Simulation summary

Formula  Space group  Theory  Formation energy from the elements [eV per atom]
In5BN3P3  P3m1  DFT-r2SCAN  -0.04
VNbZrCaO8  #119  DFT-PBEsol  -2.93